Simulation summary

r2SCAN+rVV10 predicts that Ag2AlGeTe4 (Pmn21) has a volume of 31.1 Å3/atom.
r2SCAN meta-GGA gives RbSc(SO<sub>4</sub>)<sub>2</sub> (#164) a m<sub>e</sub>* of 1.60 m_0.